DFT results

At the Stillinger-Weber (force field) level, orthorhombic Cd₂Zn₃S₂Se₃ (space group Imm2) shows a bulk modulus K of 67 GPa.
At the DFT-PBEsol level, trigonal Si₃Ge₂Sn (space group P3m1) shows a heat of formation of 0.09 eV/atom.